According to DFT-LDA, BeCu2GeSe2Te2 [No. 5] (remark: doubtful: it includes the strain energy of another functional's geometry) has an energy of mixing from BeCu2GeTe4 and BeCu2GeSe4 in the I-4 structure of 23.27 meV/atom.